Computed values

1. orthorhombic Zr2AtBr5 (space group Amm2): r2SCAN+rVV10 effective electron mass in the c direction 0.99 m_e, b-axis electron effective mass 1.5 m_e, a-axis electron effective mass 3.3 m_e